Simulation summary

Ir1 Si1 (#62), Mg solute, rich limits set by the pure elements or spontaneous vacancies, ignoring other compounds / r²SCAN (remark: this method missed its lab check; this route is in doubt) / equilibrium activation energy Q for diffusion via Si vacancies in the Ir-rich limit, measured from its lowest-energy site: 3.02 eV / equilibrium activation energy for diffusion by the Si vacancy mechanism, relative to its most stable site (Si-rich limit): 6.79 eV
(113) twin-boundary diffusion of interstitial F in C54 TiSi2, with a the shortest axis and c the longest / r²SCAN (remark: not checked against measurements; some host atoms leave their sites in the lowest form) / point-defect segregation energy from bulk TiSi2 (negative if exothermic): -2.58 eV
H_i near the a-Y2O3/a-SiO2 interface, 3.7 Å into the amorphous Y2O3 from interface 1, bonded to 1 O at charge +1, bonded to 3 Y at charge -1, Fermi level at the VBM of amorphous Y2O3, against H2 molecules / HSE06 (remark: one site in one model; its depth differs with its charge; not checked against measurements) / formation energy of the +1 charge state: -2.72 eV
hydroxylated α-Al2O3(0001), with 15.3 bridging OH per nm², C atom (in C4H10O2Sb; bonded to 2 H, O and C; one of 2 alike) of the adsorbed product of the step O-H* + Sb(OEt)3 → O-Sb(OEt)2* + EtOH, coverage 0.73 per nm² / r²SCAN ΔSCF on r²SCAN+rVV10 geometries (remark: not checked against measurements; the product may have lower forms) / initial-state part of the C 1s shift (relative to C bonded to 2 H, O and C in gaseous Sb(OEt)3): -0.63 eV